Task: estimate the DFT-r2SCAN result for a (101) film of Sr2BiF2 (about 8 Å thick (on the ordered crystal's own axes), with H for the outermost F) (remark: doubtful).
Answer: E_vac − E_F 2.19 eV

Task: estimate the r²SCAN+SOC result for wurtzite-stannite Ag2ZnGeS4.
Answer: electron band mass 0.19 m_0